zinc and tin co-doped AlN, hexagonal BN-like polymorph with planarity enforced, 25% and 25% of cation sites respectively, relaxed lattice parameters and positions (zero stress), one Al24Zn12Sn12N48 SQS, no configurational averaging
functional: GGA-PBEsol
remark: not checked against measurements
unit-cell dimension a: 3.418 Å
unit-cell edge c: 4.527 Å

perovskite SrZrO3 with 2 Y for Sr and 1 Sr vacancy in 8 formula units, lowest arrangement found, stress-free, space group Pm, pseudocubic axes a ≤ b ≤ c
functional: GGA-PBEsol
remark: not checked against measurements
length of lattice vector a: 4.028 Å
lattice parameter b: 4.055 Å
cell parameter along the c axis: 4.065 Å
cell volume divided by the number of formula units: 66.39 Å³
average inter-octahedral bond angle at the shared anions: 151.1 °
largest absolute difference between a cell angle and 90°: 1.2 °

rock salt AlN with Li on 12.5% of the cation sites and Ta on 12.5% of the cation sites, stress-free, one quasi-random Al36Li6Ta6N48 cell
functional: r²SCAN
remark: not checked against measurements
unit-cell dimension a: 4.121 Å

cubic rocksalt (B1) GaN with magnesium and tin substituting 12.5% and 12.5% of the cations, respectively, relaxed lattice parameters and positions (zero stress), one Ga36Mg6Sn6N48 SQS, no configurational averaging
functional: DFT-LDA
remark: not checked against measurements
unit-cell dimension a: 4.251 Å

rs-MgO (16-f.u. supercell, 1 Mg replaced with Zn), σ = 0, SG Im-3m, axes labelled so that a_pc ≤ b_pc ≤ c_pc
functional: GGA-PBEsol
remark: not checked against measurements
length of lattice vector a: 4.214 Å
lattice parameter b: 4.214 Å
cell parameter along the c axis: 4.214 Å
cell volume divided by the number of formula units: 18.71 Å³

calcium and germanium co-doped GaN, hexagonal BN-like polymorph with planarity enforced, 4.17% and 4.17% of cation sites respectively, relaxed lattice parameters and positions (zero stress), one Ga44Ca2Ge2N48 SQS, no configurational averaging
functional: r²SCAN
remark: not checked against measurements
unit-cell dimension a: 3.333 Å
unit-cell edge c: 4.715 Å

8-formula-unit perovskite CaTiO3 cell containing 2 Bi in place of Ca and 1 vacant Ca site, lowest in energy of the configurations tested, no applied stress, space group Pm, referred to pseudocubic axes a ≤ b ≤ c
functional: GGA-PBEsol
remark: not checked against measurements
length of lattice vector a: 3.814 Å
lattice parameter b: 3.817 Å
cell parameter along the c axis: 3.836 Å
cell volume divided by the number of formula units: 55.83 Å³

calcium and hafnium co-doped Al0.67Sc0.33N, hexagonal BN-like polymorph with planarity enforced, 8.33% and 8.33% of cation sites respectively, relaxed lattice parameters and positions (zero stress), one Al24Sc16Hf4Ca4N48 SQS, no configurational averaging
functional: DFT-LDA
remark: not checked against measurements
unit-cell dimension a: 3.496 Å
unit-cell edge c: 4.343 Å